Calculated properties

GGA-PBEsol gives Ca2RhZnO6 in C2/m (at 10 GPa) an optical reflectivity at a wavelength of 589 nm of 18.62 %, a refractive index at 589 nm of 1.661, an extinction coefficient at 589 nm of 1.041, a refractive index at 193 nm of 1.621 and an extinction coefficient at 193 nm of 0.694. TASK predicts that ordered MnTa₀.₅Nb₀.₅O₄ in P2 has a total magnetic moment per atom of 0.67 μB per atom. OFR2 gives LaNi4Ag in F-43m a mean density of states in a window of roughly ±0.2 eV centred on EF of 1.069 states/eV per atom. LAK gives WP2 in Cmc21 a mean density of states in a window of roughly ±0.2 eV centred on EF of 0.165 states/eV per atom.